When Ba3SSe2 (space group C2/c) is calculated with GGA-PBEsol, the average distance from the Ba site to its 6 nearest neighbors is 3.239 Å.